Calculated properties

| Crystal | Symmetry | System | Functional | Average volume per atom [Å^3/atom] |
|---|---|---|---|---|
| Ti3Te | #223 | -1% axial strain in the [001] direction | PBEsol | 17 |